Calculated properties

formula	case	functional	remark	ground-state QTAIM charge of Zn [e]	QTAIM charge of Zn in the presence of the core hole, including the hole's charge [e]
fluorinated wurtzite ZnO(10-10), with 11.9 F per nm²	surface Zn atom (bonded to 3 F and O, and to O of the adsorbate; 1.3 Å below the adsorbate-free surface's top heavy atom) beside intact adsorbed acetic acid, coverage 0.75 per nm²	r2SCAN on r2SCAN+rVV10 geometries	the surface is metastable, as it has a lower form	1.47	2.08